Computed values

Within ωB97X-D3(BJ), gaseous VO2(OH) (name: hydroxodioxovanadium) is found to have a minimum V–O distance between central atom and ligand of 1.574 Å, a maximum centre-to-ligand V–O distance of 1.791 Å, a narrowest O–V–O angle of 113 deg and a maximum bond angle θ(O-V-O) of 121 deg.

Within ωB97X-D3(BJ), gaseous VO(OMe)3 (name: trimethoxooxovanadium) is found to have a minimum V–O distance between central atom and ligand of 1.559 Å, a maximum centre-to-ligand V–O distance of 1.755 Å, a narrowest O–V–O angle of 108 deg and a maximum bond angle θ(O-V-O) of 111 deg.